DFT results

## α-ScO(OH) [#62]
r²SCAN+rVV10 results
net moment: 0.00 μB per atom

## orthorhombic BaZn2 [#74]
r²SCAN+rVV10 results
net moment: 0.00 μB per atom

## trigonal Co5Al6 [#164]
r²SCAN results
net moment: 0.00 μB per atom

## 1T-TaS2
r²SCAN+D4 results
net moment: 0.00 μB per atom